First-principles data

r2SCAN+U+rVV10 run on Cl6KScV (space group P-31c, #163) finished: Curie temperature = 0.89 K, mean-field transition temperature T_MF = 1.8 K, paramagnetic Curie–Weiss temperature = 1.8 K, spin-wave bandwidth = 0.47 meV